First-principles data

| crystal | space group | theory | shear modulus G [GPa] | Young's modulus [GPa] |
|---|---|---|---|---|
| Mn$_{6}$Co$_{5}$Ge | Cmmm, no. 65 | DFT-r2SCAN | 100 | 227 |